DFT results

MgBeSe₂ in I4̄2d, #122, at 600 K
functional: r²SCAN
frequency below which heat is carried in 100 nm grains (50%): 74 cm-1
frequency below which heat is carried in 100 nm grains (90%): 147 cm-1